DFT results

We ran r2SCAN and r2SCAN+rVV10 on Bi3ScSe6 (P21/m, no. 11) and found that its static permittivity is 48.